formula & symmetry & theory & result \\
\hline
Na₂BrCl & Cmmm & HSE06 & computed electronic band gap 5.56 eV \\
K4SSe & P4/mmm & HSE06 & CBM effective mass 0.35 m_0 \\